| crystal | space group | system | functional | remark | maximum zone-center phonon frequency (no LO-TO splitting) [cm^-1] |
|---|---|---|---|---|---|
| AgNaCl2 | #123 | - | PET-MAD-S 1.6 (machine-learned potential) | without LO-TO splitting | 196 |
| tin antimonide (SnSb) | #191 | at 6 GPa | r2SCAN | without LO-TO splitting | 163 |